DFT results

We ran r2SCAN+rVV10 on P₂S₆Zn₂ in C2/m, no. 12 and found that its formation energy per atom is -0.53 eV per atom.